Computed values

Ti3In5 in Cmmm / MACE-MPA-0 (machine-learned potential) / lowest optical phonon at the zone centre (negative if imaginary): 68.29 cm⁻¹
NbMoSn2S8 in C2/m / MACE-MPA-0 (machine-learned potential) / lowest optical phonon at the zone centre (negative if imaginary): -106.1 cm⁻¹
Ba2GaNbO6 in P4/mmm, #123, uniaxially strained by -1.6% along [100] / r²SCAN / lowest optical phonon at the zone centre (negative if imaginary): -138.1 cm⁻¹
Li2PtCl6 in Fm-3m, #225 / SevenNet-0+D3(BJ) (machine-learned potential) / lowest optical phonon at the zone centre (negative if imaginary): -197.1 cm⁻¹
ZrTi2SnS8 in C2/m, #12 / PET-MAD-S 1.6 (machine-learned potential) / lowest optical phonon at the zone centre (negative if imaginary): 58.50 cm⁻¹
Cs2NbVS4 in P-6m2, #187 / LDA / lowest optical phonon at the zone centre (negative if imaginary): 50.37 cm⁻¹
TiCoPtAl in Pmma, #51 / EAM (force field) / lowest optical phonon at the zone centre (negative if imaginary): 77.25 cm⁻¹
SnSi5C6 in P-4m2 / PET-MAD-S 1.6 (machine-learned potential) / lowest optical phonon at the zone centre (negative if imaginary): 127.6 cm⁻¹
ordered Al2S0.5Se2.5 in C2/m, #12 / PET-OMAD-S (machine-learned potential) / lowest optical phonon at the zone centre (negative if imaginary): -79.79 cm⁻¹
ZrNiSi in P-62m, #189 / PET-OMat-S (machine-learned potential) / lowest optical phonon at the zone centre (negative if imaginary): 117.2 cm⁻¹
ordered Cd0.5Zn0.5BeS2 in P3m1, #156 / SevenNet-l3i5 (machine-learned potential) / lowest optical phonon at the zone centre (negative if imaginary): 46.79 cm⁻¹
K2ZrF4Br2 in I4/mmm / PBEsol / lowest optical phonon at the zone centre (negative if imaginary): 39.43 cm⁻¹ / mean electronic relative permittivity: 2.483 / long-wavelength refractive index (mean over directions): 1.576 / birefringence (extraordinary less ordinary index): 0.167